DFT (r2SCAN) run on Al2 Ba3 Zn4 (#12) finished: nearest-neighbour bond length d(Zn–Al) = 2.56 angstrom, nearest-neighbour bond length d(Ba–Zn) = 3.42 angstrom
DFT (r2SCAN) run on Re1 Si1 V2 (#40) finished: V–V nearest-neighbor distance = 2.32 angstrom, nearest-neighbour bond length d(V–Re) = 2.36 angstrom, nearest-neighbour bond length d(V–Si) = 2.59 angstrom
r2SCAN+rVV10 run on C6H11BrN2O (P-1) finished: nearest-neighbour bond length d(H–O) = 0.97 angstrom, nearest-neighbour bond length d(H–N) = 1.02 angstrom, nearest-neighbour bond length d(C–H) = 1.08 angstrom, nearest-neighbour bond length d(C–N) = 1.33 angstrom, C–C nearest-neighbor distance = 1.36 angstrom, nearest-neighbour bond length d(H–Br) = 2.35 angstrom
DFT (r2SCAN) run on EuCd(OH)2Cl2 (P3m1) finished: nearest-neighbour bond length d(O–H) = 0.97 angstrom, nearest-neighbour bond length d(Cd–O) = 2.34 angstrom, nearest-neighbour bond length d(Eu–O) = 2.39 angstrom, nearest-neighbour bond length d(H–Cl) = 2.66 angstrom
r2SCAN+rVV10 run on C15H20ClNO3 (#2) finished: nearest-neighbour bond length d(C–H) = 1.08 angstrom, nearest-neighbour bond length d(C–O) = 1.23 angstrom, nearest-neighbour bond length d(C–N) = 1.36 angstrom, C–C nearest-neighbor distance = 1.39 angstrom, nearest-neighbour bond length d(C–Cl) = 1.81 angstrom
DFT (r2SCAN) run on Cu4 Ni1 Sc5 (#123) finished: nearest-neighbour bond length d(Sc–Ni) = 2.74 angstrom, nearest-neighbour bond length d(Sc–Cu) = 2.79 angstrom
DFT (r2SCAN) run on Ca1 Hf1 Mg14 (#123) finished: Mg–Mg nearest-neighbor distance = 3.02 angstrom, nearest-neighbour bond length d(Mg–Hf) = 3.11 angstrom, nearest-neighbour bond length d(Ca–Mg) = 3.27 angstrom
r2SCAN+rVV10 run on Dy1 Er3 Na4 Se8 (#166) finished: nearest-neighbour bond length d(Er–Se) = 2.83 angstrom, nearest-neighbour bond length d(Dy–Se) = 2.85 angstrom, nearest-neighbour bond length d(Na–Se) = 2.98 angstrom
DFT (r2SCAN) run on Ba2Ir4Sn3Sb (P-4m2) finished: nearest-neighbour bond length d(Ir–Sb) = 2.67 angstrom, nearest-neighbour bond length d(Ir–Sn) = 2.67 angstrom, nearest-neighbour bond length d(Ba–Ir) = 3.53 angstrom
DFT (r2SCAN) run on Lu6 Np1 O12 (#148) finished: nearest-neighbour bond length d(Np–O) = 2.07 angstrom, nearest-neighbour bond length d(Lu–O) = 2.16 angstrom
DFT (r2SCAN) run on Mg1 O6 Pt1 Sr3 (#167) finished: nearest-neighbour bond length d(Pt–O) = 2.03 angstrom, nearest-neighbour bond length d(Mg–O) = 2.16 angstrom, nearest-neighbour bond length d(Sr–O) = 2.47 angstrom
DFT (r2SCAN) run on Al3 Ge1 La2 (#25) finished: nearest-neighbour bond length d(Al–Ge) = 2.50 angstrom, Al–Al nearest-neighbor distance = 2.52 angstrom, nearest-neighbour bond length d(La–Al) = 3.34 angstrom, nearest-neighbour bond length d(La–Ge) = 3.35 angstrom
DFT (r2SCAN) run on Al (aluminum) (#229) finished: Al–Al nearest-neighbor distance = 2.76 angstrom
r2SCAN+U run on Bi1 Fe6 O26 P6 (#6) finished: nearest-neighbour bond length d(P–O) = 1.50 angstrom, nearest-neighbour bond length d(Fe–O) = 1.85 angstrom, nearest-neighbour bond length d(Bi–O) = 2.25 angstrom
DFT (r2SCAN) run on Pb10O4(BO3)3I3 (Cc) finished: nearest-neighbour bond length d(B–O) = 1.36 angstrom, nearest-neighbour bond length d(Pb–O) = 2.21 angstrom, nearest-neighbour bond length d(Pb–I) = 3.47 angstrom
DFT (r2SCAN) run on Ag1 Cu1 F5 (#2) finished: nearest-neighbour bond length d(Cu–F) = 1.88 angstrom, nearest-neighbour bond length d(Ag–F) = 2.02 angstrom
DFT (r2SCAN) run on Ga3 Pt1 Rh1 (#71) finished: nearest-neighbour bond length d(Rh–Ga) = 2.53 angstrom, nearest-neighbour bond length d(Pt–Ga) = 2.55 angstrom
r2SCAN+rVV10 run on ZnAlSb2 (I-42d) finished: nearest-neighbour bond length d(Zn–Sb) = 2.62 angstrom, nearest-neighbour bond length d(Al–Sb) = 2.66 angstrom
DFT (r2SCAN) run on Mn1 Ni7 (#225) finished: nearest-neighbour bond length d(Mn–Ni) = 2.48 angstrom, Ni–Ni nearest-neighbor distance = 2.48 angstrom
r2SCAN+rVV10 run on Cl7 Cs2 K1 Pb2 (#139) finished: nearest-neighbour bond length d(Pb–Cl) = 2.80 angstrom, nearest-neighbour bond length d(Cs–Cl) = 3.36 angstrom, nearest-neighbour bond length d(K–Cl) = 3.78 angstrom
DFT (r2SCAN) run on K2PtH6 (potassium hexahydridoplatinate) (#225) finished: nearest-neighbour bond length d(Pt–H) = 1.64 angstrom, nearest-neighbour bond length d(K–H) = 2.89 angstrom
r2SCAN+rVV10 run on As1 I1 Yb2 (#166) finished: nearest-neighbour bond length d(Yb–As) = 2.86 angstrom, nearest-neighbour bond length d(Yb–I) = 3.25 angstrom
DFT (r2SCAN) run on Au8Al2Ge (C2/m) finished: nearest-neighbour bond length d(Au–Al) = 2.63 angstrom, nearest-neighbour bond length d(Au–Ge) = 2.70 angstrom
r2SCAN+U+rVV10 run on Br6 Cs2 Rb1 Ti1 (#59) finished: nearest-neighbour bond length d(Ti–Br) = 2.57 angstrom, nearest-neighbour bond length d(Rb–Br) = 3.21 angstrom, nearest-neighbour bond length d(Cs–Br) = 3.70 angstrom